| formula | symmetry | case | functional | remark | result | measured |
|---|---|---|---|---|---|---|
| Ta2AuAl intermetallic | No. 123 | - | PBEsol | without LO-TO splitting | top optical phonon 353 cm-1 | - |
| Pt2CoAl3 intermetallic | No. 123 | -1.5% [110] uniaxial strain | r2SCAN+SOC | - | theoretical band gap 0.0 eV | - |
| NbPd2Al intermetallic | No. 123 | - | HISS+SOC | - | theoretical band gap 0.0 eV | - |
| hafnium tin sulfide (HfSn2S6) | No. 148 | pressurized to 1.5 GPa | PET-OMAD-S+D3(BJ) (machine-learned potential) | - | lowest optical phonon at the zone centre (negative if imaginary) 54.81 cm⁻¹ | - |
| LaAuZn2Sn intermetallic | No. 107 | - | LAK | doubtful: it includes the strain energy of another functional's geometry | energy of formation -0.5 eV/atom | - |
| monoclinic As2Te3 | - | +2% biaxial strain in (001), no Poisson relaxation | r2SCAN+D3(BJ) | - | energy relative to the unstrained cell 4.950 meV/atom; mean in-plane stress, positive in tension 1.303 GPa | - |
| tantalum niobium tungsten silicide (TaNbWSi6) | No. 42 | - | HSE06 | - | density of states within about 0.2 eV of the Fermi level 0.213 states/eV per atom | - |
| zinc selenide (ZnSe) | No. 136 | - | TPSSh | - | theoretical smallest direct gap 2.359 eV | ZnSe (zincblende, F-43m): band gap 2.82 eV (direct) |
| hafnium nitride (Hf3N4) | No. 12 | -2.25% biaxial strain in (001), no Poisson relaxation | vdW-DF2 | - | energy relative to the unstrained cell 20.29 meV/atom; mean in-plane stress, positive in tension -10.81 GPa | - |
| Ag3IrAu2 | P4/mmm | - | PBEsol | - | volume 16 Å³/atom | - |
| InHf2Ti intermetallic | No. 123 | - | LDA | - | density of states within about 0.2 eV of the Fermi level 0.908 states/eV per atom; mean Fermi velocity 3.128 10⁵ m/s | - |
| potassium gold fluoride (KAuF6) | No. 148 | - | LDA | - | mean electronic relative permittivity 2.661; long-wavelength refractive index (mean over directions) 1.631; birefringence (extraordinary less ordinary index) 0.044 | - |
| Ag2SnGeBr6 | No. 146 | - | TASK | - | mean electron mass 0.95 m_e | - |
| cesium tin hydride (CsSnH) | No. 40 | - | PBEsol | - | transverse speed of sound in a polycrystal 1.202 km/s; elastic Debye temperature 125.1 K | - |
| CsRbAu2F8 | Imm2 | - | r²SCAN | - | density 5.864 g/cm³; lattice constant b 6.558 Å; lattice constant c 12.40 Å; mean distance from Cs to its 12 nearest neighbours 3.147 Å; mean distance from Rb to its 12 nearest neighbours 3.129 Å | - |
| gallium silicide (Ga6Si5) | No. 167 | - | PBEsol | - | shear modulus (Hill average) 51.46 GPa; Young's modulus (Hill average) 126.6 GPa; elastic constant C11 142.4 GPa; elastic constant C12 42.15 GPa; elastic constant C13 44.30 GPa | - |
| scandium indium nitride (Sc4In3N7) | No. 160 | -1.5% [0001] uniaxial strain | BEEF-vdW | - | theoretical smallest direct gap 1.554 eV | - |
| hafnium vanadium titanium nitride (HfVTi2N4) | No. 139 | - | r²SCAN | not the ground state; doubtful | density of states within about 0.2 eV of the Fermi level 0.583 states/eV per atom | - |
| ZrTi5O3 | P31m | - | PBEsol+DMFT | - | largest lasting moment of a d shell in the paramagnet 0.077 μB; largest instantaneous moment of a d shell 1.575 μB; mass enhancement of the quasiparticles 1.202 | - |
| SnSb2S2Te2 | R3m | - | rVV10 | - | bulk modulus 38 GPa | - |
| silver mercury zirconium telluride (Ag2HgZrTe4) | No. 121 | - | PET-OMat-S (machine-learned potential) | - | energy of formation -0.3 eV/atom | - |
| HfRhPtZn intermetallic | No. 119 | - | HSE06 | - | lowest optical phonon at the zone centre (negative if imaginary) 130.4 cm⁻¹ | - |
| Hf4ZnC2P | No. 187 | - | MS0 | - | density of states within about 0.2 eV of the Fermi level 0.487 states/eV per atom | - |
| W2MnCo3Ga2 | I4mm | - | PBEsol | - | volume 12 Å³/atom | - |